First-principles data

With HSE, we obtain for NaInHfF6 [P312] (+3% biaxial strain in the (10-10) plane) (remark: doubtful) an average electron effective mass of 1.00 mₑ.
Measurements on unstrained ZnSnAs2 (chalcopyrite, I-42d) find a band gap of 0.73 eV (at Γ). Calculations on chalcopyrite ZnSnAs2 [I-42d] (-0.75% biaxial strain in the (001) plane) with HSEsol yield a theoretical direct band gap of 0.606 eV.
With HSE06+D3, we obtain for monoclinic SbAlCl₆ [No. 12] (+1% biaxial strain in the (010) plane) a theoretical direct band gap of 4.612 eV, a strain energy Es of 0.065 meV per atom and an average in-plane stress (tensile positive) of 0.061 GPa.
With DFT-LDA, we obtain for rhombohedral SnSbAs₂ [No. 160] (remark: without LO-TO splitting) a top zone-centre optical mode of 200 cm^-1.
With WC, we obtain for MgMnSe2 [P4/mmm] (remark: not the ground state) a net spin moment of 1.18 Bohr magnetons per atom.
With PET-OMAD-S (machine-learned potential), we obtain for trigonal GaYN₂ [No. 156] a Hill shear modulus of 38.64 GPa, an E_Hill of 105.5 GPa, an elastic constant C11 of 185.2 GPa, an elastic constant C12 of 87.03 GPa, an elastic constant C13 of 109.2 GPa and an elastic constant C33 of 194.6 GPa.
Calculations on rutile VO₂ [No. 136] with DFT-LDA yield a near-Fermi-level density of states (DOS, window half-width ≈ 0.2 eV) of 0.569 states/eV per atom, a spin polarization near EF of 73.19 % and a maximum local spin moment of 0.943 μ_B.
With HSE, we obtain for SnSi4 [I-4m2] (+2% biaxial strain in the (001) plane) a theoretical direct band gap of 0.731 eV.
Calculations on rhombohedral Zn₄MgSe₂Te₃ [No. 160] with HSE yield a theoretical band gap of 1.60 eV.
Calculations on orthorhombic SnSi₂O₆ [No. 21] (+2.4% biaxial strain in the (001) plane) with GGA-PBEsol yield a strain energy Es of 4.938 meV per atom and an average in-plane stress (tensile positive) of 2.141 GPa.
With HSE12s, we obtain for Pt4Cu3Al [I4/mmm] a theoretical band gap of 0.00 eV.
Calculations on tetragonal Zn₂Cu₉Fe [No. 123] with GGA-PBEsol yield a formation energy per atom of 0.02 eV atom⁻¹.